TiV₃ZnAlC₂ (space group Cm) | MACE-MPA-0 (machine-learned potential) | average volume per atom: 12.6 Å³ per atom
RhCo2Ni2Al5 (space group P4/mmm), (110) surface, 4.0 Å film | hybrid DFT (HSE06) (remark: doubtful: it includes the strain energy of another functional's geometry) | surface energy γ: 1.81 J m-2
CdHgSeTe (space group Pmc2₁) | PET-OMat-S (machine-learned potential) | VRH shear modulus G: 13.40 GPa | VRH-averaged elastic modulus E: 35.88 GPa | Poisson's ratio from the Hill-averaged bulk and shear moduli: 0.339
CuPtCo₂O₄ (space group P2/m) | DFT (r2SCAN) | mass density: 9.114 g/cc | nearest-neighbor distance averaged over all atoms: 1.905 angstrom | average distance from Pt to its 2 nearest neighbors: 1.976 angstrom | average distance from Cu to its 2 nearest neighbors: 1.918 angstrom